Calculated properties

Crystal  Space group  Functional  Remark  Heat of formation [eV per atom]
tetragonal NiAgP  #139  DFT-PBEsol  -  -0.15
monoclinic Hg₅MgSSe₅  #8  hybrid DFT (HSE06)  -  -0.42
tetragonal Mg₂Pt₂La  #123  PBEsol+SOC  doubtful: it includes the strain energy of another functional's geometry  -0.77
hexagonal Nb₂P₃  #187  hybrid DFT (HSE06)  doubtful: it includes the strain energy of another functional's geometry  -0.83
tetragonal Ti₄C  #141  SOGGA  -  -0.29
ScAlRh2  Fm-3m  MS2  -  -1.10
ReB2-type ruthenium diboride  #194  RPA@r2SCAN  -  -0.25
orthorhombic Pt₅PdTa₄  #38  DFT-PBEsol  -  -0.60
rhombohedral Cd₄BeSe₅  #160  DFT-PBEsol  -  -0.54
Ga7P6Sb  R3m  hybrid DFT (HSE06)  -  -0.44
orthorhombic GaLuTe₃  #36  PET-MAD-S 1.6+D3(BJ) (machine-learned potential)  -  -0.96
tetragonal BiK₂O₃F  #107  SevenNet-0 (machine-learned potential)  -  -1.55